Formula & System & Method & Remark & Result \\
\hline
reaction SiH3N(CH3)2* → N(CH3)2* + SiH3* on Si-terminated PtSi(011) (axes b < a < c) precovered with 3.8 CH2CHCH2 per nm² & cell cross-section 1.58 nm^2 & rev-vdW-DF2 & - & dTS(N-Si), breaking bond 1.99 Å; ν‡ (magnitude of the imaginary frequency, fixed slab) 221 cm⁻¹; net adsorbate charge at the transition state from Bader analysis -0.22 e; ZPVE correction to the forward barrier height 0.04 eV \\
SiFN(CH₃)₂* → N(CH₃)₂* + SiF* on HfSi(210) (Si-term., b < c < a) & - & rev-vdW-DF2 & the saddle has no imaginary mode on a rigid slab & dTS(N-Si), breaking bond 3.96 Å; net adsorbate charge at the transition state from Bader analysis -0.82 e; ZPVE correction to the forward barrier height -0.08 eV \\
SiH₃N(CH₃)₂* → N(CH₃)₂* + SiH₃* on C54-TiSi₂(111) (Si-terminated) with 8.8 Si/nm² preadsorbed & cell cross-section 1.36 nm^2 & rev-vdW-DF2 & - & dTS(N-Si), breaking bond 2.05 Å; ν‡ (magnitude of the imaginary frequency, fixed slab) 166 cm⁻¹; net adsorbate charge at the transition state from Bader analysis -0.33 e; ZPVE correction to the forward barrier height -0.02 eV \\
elementary step SiH₃N(CH₃)₂* → N(CH₃)₂* + SiH₃* on the Si-terminated tetragonal MoSi₂(112) slab bearing 6.5 Br per nm² & cell cross-section 1.24 nm^2 & rev-vdW-DF2 & the layer has a lower arrangement that the search missed; the barrier may be too high, as the path starts above the reactants' lowest state; the surface itself rearranges & dTS(N-Si), breaking bond 2.35 Å; ν‡ (magnitude of the imaginary frequency, fixed slab) 188 cm⁻¹; net adsorbate charge at the transition state from Bader analysis -0.42 e; ZPVE correction to the forward barrier height -0.07 eV \\